Calculated properties

## WNbTa6 (Cmmm)
r2SCAN results
ΔH_f: -0.02 eV atom⁻¹

## W2CuLuO8 (P2/c)
r2SCAN + spin-orbit coupling results
SOC-induced valence-band spin splitting: 0.00 meV
coefficient α of the SOC-induced valence-band spin splitting: 0.00 eV Å
energy separation of the spin-split conduction bands: 0.00 meV
linear spin-splitting coefficient of the conduction band: 0.00 eV Å

## Al2In3Ba3 (Cmcm)
r2SCAN results
plasma frequency: 2.07 eV
Fermi velocity v_F (rms): 3.60 ×10⁵ m/s
bulk resistivity × electron mean free path: 44.2 ×10⁻¹⁶ Ω m²
smallest intraband plasma frequency: 1.64 eV
largest principal value of ω_p: 2.65 eV
ρλ along the most favorable axis: 26.3 ×10⁻¹⁶ Ω m²

## Ni9TiGe2 (P4/mmm)
r2SCAN results
Ti 3d orbital occupancy per atom: 2.9
centroid of the occupied Ti 3d PDOS (E_F = 0): -2.77 eV
Ni 3d orbital occupancy per atom: 8.9
centroid of the occupied Ni 3d PDOS (E_F = 0): -2.02 eV
Ge 4s orbital occupancy per atom: 1.5
centroid of the occupied Ge 4s PDOS (E_F = 0): -9.85 eV